Simulation summary

We ran r2SCAN with semicore states on an O atom (bonded to 2 In and 1 Zn at 1.89 to 2.11 Å) in a-InGaZnO$_{4}$ at a low density of 5.53 g/cm³ (defect-free, quenched sample 8) (remark: such values missed their lab check; a learned potential made the glass) and found that its quadrupole coupling C_Q of ¹⁷O is 4.11 MHz.